Computed values

Calculations on AlN: AlN with 1 C, 2 Sc and 1 H added, and 2 Al and 1 N removed, in charge state +1, structure 9b79d7 with our DFT code (PBEsol) yield an energy relative to the starting structure of -0.02 eV.
Calculations on TlLuS2 [R-3m] with r2SCAN+rVV10 yield a formation energy from the elements of -1.7 eV per atom.
Calculations on ThRu3Si2 [P6/mmm] with r2SCAN+rVV10 yield a volume per atom of 16 Å³ per atom.
With VASP (PBEsol), we obtain for hydrogen dissolved in Cu alloyed with 8 ppm Sc at 160 °C an E_mig of 0.410 eV, a trap binding energy of 0.0670 eV, a common logarithm of the apparent diffusivity in square meters per second of -11.09 and a log10 permeability (mol/m/s/Pa^0.5) of -14.62.